{"compound": "Sc₂InS", "space_group": "R3m", "method": "MACE-MPA-0 (machine-learned potential)", "formation energy [eV/atom]": -1.14}